DFT results

baddeleyite-type HfO2, Rh_Hf, total magnetic moment 1 μB for q = 0 and 0 μB for q = -1 | r²SCAN (remark: such values missed their lab check) | emission linewidth at 0 K for electron capture by the 0 charge state: 0.50 eV
hexafluorobutadiene adsorbed on bare anatase TiO2(101), coverage 0.86 per nm², reacted: 2 of its F on 1 Ti, rearranged, and in the adsorbate 1 C-C bond formed | ωB97M-V//r²SCAN+rVV10 (remark: not checked against measurements; other products may be lower) | reactive adsorption energy E_ads vs. gas-phase adsorbate (more negative = stronger binding): -1.20 eV
amorphous InGaZnO4 with a low mass density of 5.24 g cm⁻³, Ga atom (bonded to 4 O; 3.98 Å from the defect) at interstitial H (charge -1; as a hydroxyl; nearest metals Zn at 2.4 Å, Zn at 2.4 Å, Ga at 2.7 Å, In at 3.0 Å and Zn at 3.4 Å) | LAK on r²SCAN geometries (remark: such values missed their lab check; a learned potential made the glass; metals trap two of the electrons, and in HSE06 such forms are almost never as stable as charge +1; includes a lasting rearrangement of the glass) | ⁷¹Ga NMR quadrupolar coupling parameter C_Q: -16.6 MHz
free-standing ZrO2 slab (parent phase: tetragonal P42/nmc, orientation: (101), cation layers: 5), H2O adsorbed on both surfaces at 2 per 45 Å² each, indexed to lattice parameters 3.6, 3.6 and 5.2 Å | r²SCAN+rVV10 (remark: not checked against measurements) | percent change in the distance between cation planes 1 and 2 with respect to the bulk (counting inward from each surface and averaging the two): 2.7 % | percent change in the distance between cation planes 2 and 3 with respect to the bulk (counting inward from each surface and averaging the two): 0.9 %
a-In-Ga-O (cation ratio In:Ga = 3:1), O atom (neighbours Ga at 1.86 Å (which has 4 O), In at 2.13 Å (5 O), In at 2.21 Å (5 O); 2.43 Å from the defect) at an O vacancy (charge +2; the missing O was bonded to 3 In and 1 Ga; nearest metals In at 2.2 Å, Ga at 2.3 Å, In at 2.3 Å, In at 2.8 Å and Ga at 3.1 Å) | r²SCAN ΔSCF (remark: not checked against measurements; a learned potential made the glass; without the cell's charged background, about 0.2 eV higher per unit of positive charge) | core-electron binding energy shift ΔCEBE of O 1s from the O mean in the defect-free film: 0.59 eV
amorphous SiO2 with 4.1×10¹⁴ OH/cm², tricarbonyl(trimethylenemethane)ruthenium adsorbed on a full inhibitor layer of acetic acid (bound by AcOH + OH* → C2H3O2* + H2O; 3.4 per nm²), A = 1.45 nm² per cell | optB88-vdW//r²SCAN+rVV10 (remark: not checked against measurements; one patch of a glass that a learned potential made; the slab has a lower form) | ΔE_ads for the molecularly adsorbed state (negative = stable): -0.80 eV
beta-Si3N4 [P63/m], Al on Si's site next to a vacancy of N, in its lowest form at each charge | HSE (remark: the supercell may bias an open shell's anisotropy; not checked against measurements) | dΔE_f/dε for (001) in-plane biaxial strain (positive in tension), q = -1, εF = 0 at the VBM: -31 meV/% | minimum ∂E_form/∂ε over orientations, uniaxial tension along [100] with lateral relaxation, charge state -1, Fermi level at Ev: -110 meV/% | strain coefficient of the formation energy (tension positive) for uniaxial loading along [100] with free lateral relaxation, most positive over orientations, charge -1, Fermi level at EV: 45 meV/%
InCl3 adsorption complex on clean Ir(111), coverage 0.98 per nm², reacted: split into InCl2 (on Ir) and Cl (on Ir), 1 In-Cl bond opened | rev-vdW-DF2 (remark: the same calculation in r2SCAN+rVV10 missed its lab check; counts from the monomer, though the vapour can be largely dimers; other products may be lower) | reactive adsorption energy E_ads vs. gas-phase adsorbate (more negative = stronger binding): -2.68 eV
MoOBr3(ads) → MoBr3(ads) + O(ads) on the Mo(111) surface | rev-vdW-DF2 (remark: this method missed its lab check; only an estimate, as no saddle converged; further bonds break past the saddle) | forward activation barrier from the adsorbed reactant: 0.08 eV
AlHF(ads) → AlH(ads) + F(ads) on the W(110) surface | RPBE//rev-vdW-DF2 | forward activation barrier from the adsorbed reactant: 1.38 eV
the gas-phase dissociative electron attachment e⁻ + MeNHNH2 → NH2NHCH2⁻ (as loosely held pieces) + H, parent molecule: methylhydrazine | r²SCAN-D4//ωB97X-D3(BJ) (remark: not checked against measurements) | thermochemical threshold at 0 K: 2.49 eV
interstitial Rh impurity in hydrogenated silicon nitride dielectric (amorphous SiN:H, [H] = 20 at.%), average of the lowest-energy sites of the cells | r²SCAN+rVV10 on r²SCAN geometries (remark: not checked against measurements; the glass is a bond-switching model; the guest binds to a flaw of the glass in some cells; inside a band) | transition level ε(+2/+3) measured from the VBM: -0.51 eV